Computed values

compound  symmetry  method  remark  result
triclinic VNiO<sub>3</sub>  P-1, triclinic  r²SCAN+U  the magnetic order is undecided  largest atomic moment 1.65 μB; magnetisation 0.00 T
tetragonal Ti<sub>10</sub>Co<sub>2</sub>CN<sub>4</sub>I<sub>3</sub>  P-4m2, tetragonal  DFT-r2SCAN  the magnetic order is undecided  largest atomic moment 1.65 μB; magnetisation 0.07 T; size of the spin polarisation at Fermi level 5 %; lead of parallel spins over the best other order 0.0 meV per magnetic atom